LiSrMgGaSe4 (space group I-4) by r2SCAN meta-GGA → bulk modulus 39 GPa
Ru3IrTe8 (space group R-3) by r2SCAN meta-GGA → bulk modulus 121 GPa
ZrMnGe (space group I4/mmm) by r2SCAN meta-GGA → bulk modulus 114 GPa
boron monoselenide (space group Cmc2₁) by r2SCAN+D4 → bulk modulus 44 GPa